| Formula | Symmetry | Theory | Remark | Result |
|---|---|---|---|---|
| UMn4Al8 | I4/mmm | r2SCAN meta-GGA | - | mean energy for a set of vacant lattice sites 1.92 eV |
| CsNaTiO3 | Cmcm | the study of doping limits (r²SCAN, against HSE06's band edges) | - | n-type pinning energy below the CBM 0.20 eV; E_pin(p-type) − E_VBM 0.93 eV; min(n-type doping limit below CBM, p-type doping limit above VBM) 0.20 eV |
| AgHf7O16 (010) surface | P1 | r2SCAN meta-GGA | may be polar | specific surface energy 1.14 J m⁻² |
| InTaF6 | Fm-3m | HSE06 hybrid DFT | - | computed VBM–CBM gap 4.69 eV |